Formula & System & Functional & Remark & Excess specific resistance relative to the clean boundary [fΩ m²] & Area-specific resistance [fΩ m²] & R̄ [%] & Landauer conductance per unit area [×10¹⁵ S/m²] \\
\hline
N at the Σ7 [0001] symmetric tilt grain boundary with (21$\bar{3}$0) boundary plane in hcp Ru & interstitial, 3.28 solute atoms per nm² & PBEsol + Landauer transport & the same calculation in r2SCAN missed its lab check on pure metals' clean boundaries & 0.127 & 0.707 & 50.7 & 0.7176 \\